Calculated properties

crystal, space group, system, functional, computed bandgap energy [eV]
ordered Mg0.25Zn0.25Cd0.5Te, Cm, "+3% biaxial strain in the (010) plane, other dimensions held", evGW0@PBEsol, 1.62
ordered Cs1.5Rb0.5PdTe2, C2, -, r2SCAN+rVV10, 0.96
ordered In0.5Ga0.5As0.5P0.5, P-4m2, "+1.5% uniaxial strain along [001], other dimensions held", PBEsol, 0.25
La3CuSnSe7, P63, "-4.5% uniaxial strain along [11-20], other dimensions held", PBEsol, 1.03
BeCdGeS3O, P1, -2% biaxial strain in the (010) plane, DD-RSH-CAM, 3.52
Cd6S5Se, C2/m, -, HSE06, 0.95
MgTl2SeSTe2, P1, -, RS-DDH, 0.96
ordered Mg0.5Zn0.5Se, R3m, -, WC, 1.51